gallium mononitride (GaN), Zn substituting for Ga (Zn<sub>Ga</sub>), charge 0, spin 1/2, about Cs symmetry, nucleus: Ga with 4 N at 1.93 to 1.95 Å, 1.94 Å from the atom with the most spin, mean of 2 alike; DD-PBE0 on HSE06 geometries (remark: the isotropic part lacks core polarization); isotropic ⁶⁹Ga hyperfine coupling a: -78.7 MHz; axial ⁶⁹Ga hyperfine coupling b (A∥ = a + 2b): 1.98 MHz